{"compound": "V7Gd8O24", "space_group": "P-1", "method": "r2SCAN meta-GGA", "volume [Å³ per atom]": 12}
{"compound": "spinel nickel germanate", "method": "r2SCAN+U", "flatness of the crystal's equilibrium form": 1, "elongation of the Wulff shape": 1}
{"compound": "Al2In2Ni3", "space_group": "I4/mmm", "method": "r2SCAN meta-GGA", "computed Eg [eV]": 0.0}
{"compound": "Cs2SH2Se", "space_group": "P4/m", "method": "r2SCAN+rVV10", "hole self-trapping energy [eV]": 0.53, "hole polaron level above the VBM [eV]": 1.91}
{"compound": "MoLi4O5", "space_group": "P-1", "method": "r2SCAN meta-GGA", "ΔEf [eV/atom]": -2.3}
{"compound": "V3BiBa2O11", "space_group": "P2_1/c", "method": "r2SCAN meta-GGA", "ρ [g cm⁻³]": 5.07, "E_compound − E_competing phases [meV atom⁻¹]": 14, "cohesive energy [eV/atom]": 5.76}
{"compound": "PtCs2Te3", "space_group": "Cmcm", "method": "HSE06 hybrid DFT", "computed direct gap Eg^dir [eV]": 1.22, "computed Eg^SOC [eV]": 1.20}
{"compound": "BaHf2SnSe2S4", "space_group": "Pmn21", "method": "r2SCAN+rVV10", "magnetic moment per atom [μB per atom]": 0.0}
{"compound": "BiCu2SbS4", "space_group": "Cm", "method": "r2SCAN+D4", "magnetic moment per atom [μB per atom]": 0.0}
{"compound": "Fe2CaB4", "space_group": "Immm", "method": "r2SCAN meta-GGA", "remark": "the magnetic order is undecided", "magnetic moment per atom [μB per atom]": 0.7}
{"compound": "(10-11)-oriented InHgAsSe surface", "space_group": "R3m", "method": "r2SCAN+rVV10", "surface formation energy [J/m2]": 0.6}
{"compound": "MgSrBaP2", "space_group": "Cmc2_1", "method": "LAK", "volume [Å³ per atom]": 29}